We ran ωB97X-D3(BJ) on gaseous AuCl(C2H4)⁺ (doublet, cation of: chloro(ethylene)gold) and found that its E_ZPE is 1.504 eV, its min. harmonic vib. freq. is 58 cm-1 and its highest harmonic frequency ω_max is 3260 cm-1.
When gaseous Mo(N2)⁺ (sextet, cation of: (dinitrogen)molybdenum) is calculated with ωB97X-D3(BJ), the E_ZPE is 0.192 eV.
When gaseous InMe2(NMe2)⁺ (doublet, cation of: (dimethylamido)dimethylindium) is calculated with ωB97X-D3(BJ), the E_ZPE is 4.148 eV.
When gaseous Mo(O)HCl⁻ (doublet, anion of: chlorohydridooxomolybdenum) is calculated with ωB97X-D3(BJ), the E_ZPE is 0.256 eV.